{"formula": "As at the Σ17 (530)[001] symmetric tilt boundary in bcc Mo", "case": "solute coverage of one atom per 0.87 nm²", "xc": "r²SCAN", "remark": "not checked against measurements", "surface binding energy of the solute relative to a substitutional site in bulk Mo, negative for binding, for the site inherited from the cleaved boundary [eV]": -2.93}
{"formula": "Si(100)-(2×1), with one F on each dimer atom", "case": "etch step (*Si)2(*SiF)SiF + F(g) → (*Si)(*SiF)SiF2 + *Si• (F• breaking the Si-Si back bond; biaxially strained by -2%), 1.14 nm² cell", "xc": "r2SCAN+rVV10", "remark": "not checked against measurements; its electronic state is in doubt", "ΔE from the separated reactants to the product [eV]": -3.74, "lowest reaction energy found among the sites, separated reactants to product [eV]": -3.76}
{"formula": "reaction AlH3(N(CH3)3)* → AlH3* + N(CH3)3* on Al-terminated γ-TiAl(110) precovered with 6.6 I per nm²", "case": "periodic surface cell of 1.37 square nanometres", "xc": "harmonic transition-state theory on rev-vdW-DF2", "remark": "this method missed its lab check on clean surfaces' barriers; the surface itself rearranges; the layer rearranges into a higher form than its reference, and a lower one may exist; may include a further rebuilding of the surface; any barrier to entering the layer is left out; no saddle, and the path may rise further; may be too fast, as any rise to the separated fragments isn't counted", "common logarithm of the reaction probability per surface collision from the gas phase at 300 °C, layer blocking not included": -5.2}
{"formula": "sapphire (aluminum(III) oxide)", "case": "C–Ca complex (C(O)–Ca(Al)), charge -1, spin 1, about C1 symmetry, nucleus: O with 4 Al at 1.85 to 2.01 Å, 2.63 Å from the atom with the most spin", "xc": "r2SCAN on HSE06 geometries", "remark": "in a test radical the isotropic part was over 25% off the all-electron value", "¹⁷O A_iso [MHz]": -13.6, "¹⁷O dipolar hyperfine coupling T (A∥ = a_iso + 2T) [MHz]": -4.38}
{"formula": "alpha-quartz SiO2", "sg": "P3221", "case": "F on O's site next to a vacancy of O, net spin 0 μB at charge +3 and 1 μB at charge +2, in a metastable form at charge +3", "xc": "r²SCAN", "remark": "one charge is never the lowest (negative U); the pair isn't bound at some charges; an unsure charge correction; such energies were too low in their lab check", "classical (Franck-Condon) emission energy for radiative electron capture at charge +3 [eV]": 3.35, "vertical photoionisation energy for hole release from charge state +3 [eV]": 3.26}
{"formula": "gas-phase proton-transfer reaction MoCl4 + CH3CH2OH → Mo(CH3CH2O)Cl3 + HCl", "xc": "transition-state theory with Eckart tunneling on PBE0-D3(BJ)//ωB97X-D3(BJ)", "remark": "the same calculation in ωB97M-V missed its lab check on rates; overstated, as the saddle lies below the reactants", "base-10 logarithm of the limiting high-pressure rate constant k∞ in cm³ molecule⁻¹ s⁻¹ at 100 °C": -13.4, "base-10 logarithm of the limiting high-pressure rate constant k∞ in cm³ molecule⁻¹ s⁻¹ at 200 °C": -13.6, "base-10 logarithm of the limiting high-pressure rate constant k∞ in cm³ molecule⁻¹ s⁻¹ at 300 °C": -13.6, "base-10 logarithm of the limiting high-pressure rate constant k∞ in cm³ molecule⁻¹ s⁻¹ at 400 °C": -13.7}
{"formula": "diamond (carbon)", "case": "Mg–vacancy pair (Mg(C)–v(C)), charge -2, spin 1, about D3d symmetry, nucleus: Mg with 6 C at 2.06 to 2.07 Å, part of the defect, 2.06 Å from the atom with the most spin", "xc": "r2SCAN on HSE06 geometries", "remark": "the isotropic part lacks core polarization", "A_iso(²⁵Mg) [MHz]": 7.19, "axial component b of the ²⁵Mg hyperfine tensor (A∥ = A_iso + 2b) [MHz]": -0.15}
{"formula": "GeO2(110) (rutile, initially clean) following 1:2 O-to-Br exchange of 1.9 O/nm²", "case": "reaction O(surface) + 2 HBr(g) → 2 Br(surface) + H2O(g), in-plane supercell area: 1.07 nm2", "xc": "RPBE//r2SCAN+rVV10", "remark": "not checked against measurements; sensitive to the slab's thickness", "integral reaction energy at this coverage, averaged from zero coverage [eV]": -0.41, "avg. reaction energy, initial coverage 0.9 nm⁻², final coverage as stated [eV]": -0.37}
{"formula": "H2* on Si-terminated TaSi2(10-12) precovered with 11.8 Si*/nm²", "case": "periodic surface cell of 1.53 square nanometres", "xc": "r2SCAN+rVV10//rev-vdW-DF2", "remark": "the same calculation in rev-vdW-DF2 missed its lab check on clean surfaces", "adsorption energy E_ads (negative = bound) [eV]": -0.06, "change in E_ads with respect to the pristine surface (positive = less strongly bound) [eV]": -0.01}
{"formula": "bare InAs(111)B-(2×2)", "case": "reaction Al(CH3)3(g) → Al(CH3)2* + CH3* (dissociative adsorption) at two atoms of one trimer (bare As and bare As), 1.92 nm² simulation cell", "xc": "r2SCAN+rVV10", "remark": "other bonds change too", "ZPE(product) − ZPE(separated reactants) [eV]": 0.07}
{"formula": "O vacancy near the HfO2/SiO2/Si0.75Ge0.25(001) interface (Si0.75Ge0.25 strained to Si)", "case": "1.2 Å into the amorphous SiO2 from interface 1, the upper (001) face of Si0.75Ge0.25 against SiO2, total charge 0, reaction: Si-Si + HF → Si-F + H-Si", "xc": "r2SCAN+rVV10", "remark": "one path at one site in one model; may include a change elsewhere in the stack; not checked against measurements", "Ea,fwd [eV]": 0.93, "activation energy of the reverse reaction [eV]": 3.21, "ΔE = E_final − E_initial [eV]": -2.28}
{"formula": "otherwise H-passivated 3C-SiC(001)-2×1", "case": "reaction CH3* + H* → CH2* + H2(g) (elimination from an adsorbed fragment; the group's H leaves with the other site's H) at the two atoms of one dimer (Si-CH3 and Si-H), 1.52 nm² simulation cell", "xc": "transition-state theory on HSE06-D3(BJ)//r2SCAN+rVV10", "remark": "not checked against measurements; a spin crossing wasn't calculated", "common logarithm of the reaction rate constant over the barrier (s⁻¹) at T = 1100 °C": 1.4, "common logarithm of the reaction rate constant over the barrier (s⁻¹) at T = 1350 °C": 3.4, "common logarithm of the reaction rate constant over the barrier (s⁻¹) at T = 1600 °C": 5.0}